Calculated properties

crystal, space group, functional, result
Co5Sc6, "Immm, orthorhombic", DFT-r2SCAN, density ρ 5.13 g cm⁻³; energy relative to competing phases 60 meV per atom; atomisation energy per atom 4.55 eV per atom; DOS(E_F) 0.38 per eV per atom
Al4C5Zr2, "R-3m, rhombohedral", DFT-r2SCAN, density ρ 4.41 g cm⁻³; energy relative to competing phases 29 meV per atom; atomisation energy per atom 6.31 eV per atom; DOS(E_F) 0.17 per eV per atom
Cs3F6Mo, "Fm-3m, cubic", r2SCAN+U, density ρ 4.45 g cm⁻³; energy relative to competing phases -19 meV per atom
BiCaLi, "Pnma, orthorhombic", DFT-r2SCAN, density ρ 5.45 g cm⁻³; energy relative to competing phases -80 meV per atom; atomisation energy per atom 2.95 eV per atom
Cl5Gd2I, "Amm2, orthorhombic", DFT-r2SCAN, density ρ 4.48 g cm⁻³; energy relative to competing phases 28 meV per atom; atomisation energy per atom 4.39 eV per atom
Ag5CsTe4, "P2/c, monoclinic", DFT-r2SCAN, density ρ 6.66 g cm⁻³; energy relative to competing phases 58 meV per atom; atomisation energy per atom 2.68 eV per atom; DOS(E_F) 0.49 per eV per atom
Sr3Zn2Ga3, Cmcm, DFT-r2SCAN, density ρ 4.93 g cm⁻³; energy relative to competing phases 28 meV per atom; atomisation energy per atom 2.52 eV per atom; DOS(E_F) 0.60 per eV per atom
Zr4Al2S, Amm2, r2SCAN+rVV10, density ρ 5.32 g cm⁻³; energy relative to competing phases 147 meV per atom; atomisation energy per atom 5.67 eV per atom; DOS(E_F) 0.50 per eV per atom
Mg5STe4, "I-4m2, tetragonal", r2SCAN+rVV10, density ρ 3.57 g cm⁻³; energy relative to competing phases 38 meV per atom; atomisation energy per atom 3.34 eV per atom
Cu3Au-type GeMn3, -, DFT-r2SCAN, density ρ 7.13 g cm⁻³; energy relative to competing phases 21 meV per atom; DOS(E_F) 0.54 per eV per atom
Bi2MgO6Sn, "R3, rhombohedral", r2SCAN+rVV10, density ρ 8.31 g cm⁻³; energy relative to competing phases 25 meV per atom; atomisation energy per atom 4.60 eV per atom
Ni6SbTe2, "I-4m2, tetragonal", r2SCAN+rVV10, density ρ 8.54 g cm⁻³; atomisation energy per atom 4.22 eV per atom; DOS(E_F) 0.586 per eV per atom
B2MoNi, "Pnma, orthorhombic", DFT-r2SCAN, density ρ 8.05 g cm⁻³; energy relative to competing phases -3 meV per atom; atomisation energy per atom 6.08 eV per atom; DOS(E_F) 0.28 per eV per atom
FeGaMnO4, "Imma, orthorhombic", r2SCAN+U, density ρ 5.37 g cm⁻³; energy relative to competing phases 78 meV per atom
Ag3CdI3, "C2/m, monoclinic", r2SCAN+rVV10, density ρ 5.49 g cm⁻³; energy relative to competing phases 309 meV per atom; atomisation energy per atom 2.24 eV per atom
rock-salt BiSc, -, DFT-r2SCAN, density ρ 7.77 g cm⁻³; energy relative to competing phases 10 meV per atom; atomisation energy per atom 4.00 eV per atom; DOS(E_F) 0.15 per eV per atom